Simulation summary

hydroxylated (101) face of α-cristobalite SiO₂ with 4.9 OH nm⁻² present as single silanols, band of the bend of OH bonded to Si (the higher in wavenumber of 2 such; one mode per cell) at the reacting site after the step Mg-O-H* + Hf(NMe2)4 → Mg-O-Hf(NMe2)3* + HNMe2 (earlier: MgCp2 binds at O-H and loses Cp as CpH, then H2O replaces the grafted group's Cp with OH, releasing CpH), slab model with a cell area of 1.6 nm² by r2SCAN+rVV10 (remark: such values missed their lab check in r2SCAN+rVV10; the product may have lower forms) => harmonic frequency ω 1185 cm⁻¹, harmonic wavenumber ν̃ of the deuterated analogue (D instead of H) 869 cm⁻¹
zircon (ZrSiO₄), substitutional B on the Zr site by r2SCAN => Q_Bader(B), q = +3 2.45 e, Q_Bader(B), q = +2 2.45 e, Q_Bader(B), q = -1 2.45 e
amorphous In-Ga-O with In:Ga = 2:1, O atom (bonded to 2 In and 2 Ga; 3.36 Å from the defect) at an O vacancy holding one H (charge +1; as H on metal; the missing O was bonded to 1 In and 2 Ga; nearest metals In at 1.6 Å, Ga at 1.9 Å, Ga at 3.2 Å, In at 3.2 Å and Ga at 3.3 Å) by HSE06 on r2SCAN geometries (remark: such values missed their lab check; a learned potential made the glass; includes a lasting rearrangement of the glass) => C_Q(¹⁷O) 1.96 MHz
bare (110)-oriented In₀.₅Ga₀.₅As substrate, etch step CH2F2(g) → CH2F (on 1 As) + F (on 1 Ga) (CH2F2 breaking its C-F bond), lateral cell size: 1.46 nm² by RPBE//r2SCAN+rVV10 (remark: not checked against measurements; the alloy is an ordered stand-in) => binding energy of the reactant to the surface (negative if bound) 0.07 eV, product energy relative to the separated reactants -0.43 eV
W impurity at the coincidence-matched Ir(111)/Ta(110) (bcc) heterointerface, most open Ir site substituted, 1 solute/0.77 nm², supercell of 6:5 surface cells, relative rotation 19.5°, strain in Ta 0.8% and -1.3% by r2SCAN (remark: not checked against measurements; an idealized interface, with no sites tried inside the Ta) => E_seg relative to a substitutional site in bulk Ir (negative if bound) 1.06 eV
LaF₃(0001) surface, ligand transfer F* + Zn(CH3)2 → CH3* + ZnF(CH3), which hands CH3 to a top La atom (originally bonded to 9 F), in-plane supercell area: 1.33 nm2 by rev-vdW-DF2//r2SCAN+rVV10 (remark: not checked against measurements; the ligand ends on another atom) => reaction energy ΔE = E(separated products) − E(separated reactants) 1.83 eV, desorption energy of the gaseous reaction product 0.66 eV
pristine Rh(111), C atom (bonded to 3 H and C; one of 3 alike) of intact adsorbed dicobalt hexacarbonyl tert-butylacetylene, 1.01 nm⁻² coverage by r2SCAN ΔSCF on r2SCAN+rVV10 geometries (remark: not checked against measurements; partly dissociated, with a bond stretched by over 18%; at best metastable, as a reacted form is lower) => initial-state part of the C 1s shift (relative to C bonded to 3 H and C in gaseous CCTBA, after adding the adsorbate-free surface's work function) 0.23 eV
MoOF₄ on Zn-precovered Mo(110) (14.3 Zn/nm²), periodic surface cell of 1.12 square nanometres by rev-vdW-DF2 => Bader net charge Q_ads -0.95 e, ΔWF on adsorption 0.34 eV, ω_max of the adsorbate (harmonic) 1041 cm⁻¹